Computed values

We ran PET-OMat-S (machine-learned potential) on BaSrGa6AlIn [Imm2] and found that its ΔHf is -0.38 eV atom⁻¹.
When a Ba3Pd2Cu2(010) slab [C2/m] (6.6 Å film) is calculated with HISS, the computed bandgap is 0.00 eV.